Bi3InTe4 (Pm); G0W0 from r2SCAN; Fermi-level band narrowing in r2SCAN-based single-shot GW: -5 %; occupied quasiparticle bandwidth from one-shot GW on r2SCAN: 6.41 eV; G0W0 quasiparticle weight at the Fermi level (r2SCAN starting point): 0.74